Calculated properties

| crystal | space group | system | theory | remark | result |
|---|---|---|---|---|---|
| Sn6Se5Te | No. 12 | - | r2SCAN meta-GGA | without LO-TO splitting | highest zone-center phonon frequency 134 cm⁻¹ |
| ordered Sn0.25Si0.75 | No. 44 | - | GFN1-xTB (tight binding) | without LO-TO splitting | highest zone-center phonon frequency 459 cm⁻¹ |
| FeMgF6 | No. 148 | ε_biax = +1.6% in the (0001) plane | r²SCAN+rVV10 | - | volume 12 Å³ per atom |
| Cs2NaAsF6 | Fm-3m | - | DD-RSH-CAM | - | computed band gap 8.4 eV |